Simulation summary

MgO (Fm-3m), recoiling O atom, bonded to 6 Mg, 184-atom cell at 0 K, kicked along [-0.38 0.53 1], 33° from pointing at a bonded neighbour, on a line that passes 1.1 Å from the Mg atom 1.8 Å ahead by r2SCAN molecular dynamics => peak kinetic energy of any non-PKA atom (11.9 eV recoil) 2.2 eV, peak kinetic energy of any non-PKA atom (17.2 eV recoil) 3.0 eV, peak kinetic energy of any non-PKA atom (20.6 eV recoil) 3.4 eV, peak kinetic energy of any non-PKA atom (24.8 eV recoil) 3.8 eV, peak kinetic energy of any non-PKA atom (29.7 eV recoil) 5.7 eV, peak kinetic energy of any non-PKA atom (32.6 eV recoil) 7.7 eV
antiparallel bilayer of WSi2N4 sliding from AbBcBbA BaAcAaB to AbBcBbA CbBaBbC stacking, site order: bottom to top, uppercase = anion by rev-vdW-DF2 (remark: not checked against measurements) => a (fixed at the monolayer value) 2.909 Å
intermediate of the gas-phase ligand exchange Mo(CH2CHCH2)Cp(CO)2 + AlH3 → MoH(CH2CHCH2)(CO)2 + AlH2Cp, singlet spin state, old bonds retained alongside the new by ωB97X-D3(BJ) => Mo–C distance (bond broken in the reaction) 2.65 Å, molybdenum-carbon bond order from Mayer analysis for the bond that the reaction breaks 0.48, Al–H distance (bond broken in the reaction) 1.71 Å, aluminum-hydrogen bond order from Mayer analysis for the bond that the reaction breaks 0.52, Mo-H internuclear distance for the bond formed in going from reactants to products 1.85 Å, MBO of the Mo–H bond that forms in the reaction 0.44
bare Cu(111), inhibitor layer of pyridine (bound by pyridine → C5H4N* + ½ H2), 1.48 nm² cell by optB88-vdW//r2SCAN+rVV10 (remark: r2SCAN+rVV10 missed its lab check on layers' densities and losses; the full layer is unfavourable at 200 °C and 100 Pa) => coverage at saturation, defined by site exhaustion or by further molecules gaining over 0.5 eV less than the first 4.7 molecules per nm²
α-cristobalite SiO2(101) with a single-silanol density of 4.9 × 10^14 cm⁻², etch step (*O)2Si(OH)2 + H2O(g) + H2O(g) → (*O)Si(OH)3 + *OH + H2O(g) (H2O breaking the Si-O back bond, with a second H2O as the proton's relay; once the site has reacted with 1 H2O), lateral cell area of 1.63 nm² by r2SCAN+rVV10 => zero-point vibrational energy correction to the barrier from the adsorbed state -0.07 eV, ZPE correction to the transition-state energy (vs. separated reactants) 0.19 eV, zero-point vibrational energy correction to the coadsorption energy of both reactants before reaction 0.26 eV, ZPE correction to the reaction energy (separated reactants → separated products) 0.11 eV
gaseous CHBrI, name: bromoiodomethyl radical by CCSD(T)//ωB97X-D3(BJ) => adiabatic ionization energy 7.90 eV
an isolated pair of neutral Ge and Sb atoms, lowest electronic state found, head-on collision, by centre-of-mass energy by scalar-relativistic ωB97M-V (remark: not checked against measurements) => internuclear separation at closest approach for E = 1 eV 1.879 Å, internuclear separation at closest approach for E = 3 eV 1.794 Å, internuclear separation at closest approach for E = 10 eV 1.622 Å, internuclear separation at closest approach for E = 30 eV 1.399 Å, internuclear separation at closest approach for E = 100 eV 1.127 Å, internuclear separation at closest approach for E = 300 eV 0.895 Å
adsorbed Ru(c-CCHCHCHCH)(C2H5)(CO)2 on Ru(10-11) by RPBE//rev-vdW-DF2 (remark: the same calculation in rev-vdW-DF2 missed its lab check; a ligand is bound by another atom than usual; a pose with a barely broken bond is lower; some starts fell apart, so it may be short-lived) => formation energy w.r.t. Ru(s) + CH4(g) + H2O(g) + H2(g) 10.85 eV
single Ni atom adsorbed on monolayer 1T-HfS2 by GGA-PBEsol (remark: the same calculation in r2SCAN+rVV10 missed its lab check on metal adatoms) => energy change on adsorbing an isolated atom on the surface (negative if bound) -5.247 eV
Mg at the symmetric Σ17 [001] tilt grain boundary with (530) boundary plane in bcc Mo, area per solute atom of 0.87 nm² by r²SCAN (remark: not checked against measurements) => segregation energy to the free surface, referenced to a substitutional solute in bulk Mo, most favourable site on either fracture surface (negative favours segregation) -2.20 eV
Cr(acac)3 on α-Al2O3(0001) bearing 15.3 nm⁻² bridging OH, adsorbed without dissociation, 0.73/nm² by r2SCAN+rVV10 => surface deformation energy 0.15 eV, ΔE_def of the adsorbate 0.43 eV, interaction energy between the distorted adsorbate and distorted surface -1.55 eV, nonlocal correlation contribution to the adsorption energy (dispersion) -0.85 eV
gaseous HfCl3(OSiMe3)⁺, doublet, cation of: trichloro(trimethylsiloxo)hafnium by ωB97X-D3(BJ) => stockholder (Hirshfeld) charge on Hf 0.77 e, least positive Hirshfeld partial charge among the chlorine atoms -0.15 e, most positive stockholder (Hirshfeld) charge of any Cl atom -0.13 e, Hirshfeld charge on the trimethylsiloxo ligand 0.64 e, spin population (Hirshfeld) of the hafnium atom 0.00, Hirshfeld N_α − N_β for each Cl atom 0.00
additional Cl atom in a-Ru50Ta50, in one cell, at the most stable site, with nearby atoms Ta 2.41, Ta 2.45, Ru 2.48, Ta 2.53, Ta 2.57, Ta 2.66 Å away by r²SCAN (remark: a learned potential made the glass) => vibrational frequency ν_min of Cl (lowest of 3 modes, fixed host) 207 cm-1, Cl vibrational frequency (host atoms fixed, middle of three modes) 251 cm-1, highest of the three normal-mode frequencies of chlorine in a rigid host 340 cm-1
Zr(NMe2)4 adsorbed on fluorinated wurtzite ZnO(10-10), with 11.9 F per nm², adsorbed without dissociation, 0.50/nm² by r2SCAN+rVV10 (remark: not checked against measurements; the surface is metastable, as it has a lower form; a bond of the surface opens) => adsorption energy, defined as E(adsorbate/surface) − E(surface) − E(free adsorbate) -3.04 eV
Si-I, Y_i center, charge +2, spin 1/2, about C3v symmetry, nucleus: Si with 4 Si at 2.34 to 2.36 Å, 4.58 Å from the atom with the most spin, mean of 3 alike by DD-PBE0 on HSE06 geometries => integrated spin magnetization in the atom's Voronoi volume 0.006 electrons
SiF3I on Si-terminated tetragonal WSi2(112) by rev-vdW-DF2 (remark: this method missed its lab check on binding energies) => G_ads (harmonic), 10 Pa, 200 °C 0.85 eV, G_ads (harmonic), 10 Pa, 300 °C 1.09 eV, G_ads (harmonic), 10 Pa, 400 °C 1.33 eV